Computed values

* HfZrO4 (Pc, No. 7), Al–Sr complex (Al_Zr–Sr_Hf), ordered mixed crystal: PBE0 (remark: the host may rearrange around Al_Zr–Sr_Hf(-1)) transition level above valence band (-1/-3) 2.19 eV
* YAlO3 (Pnma), interstitial Y, in the growth that favours it most: r2SCAN with HSE06 band edges formation energy with Fermi level at valence band top (charge -3) 33.70 eV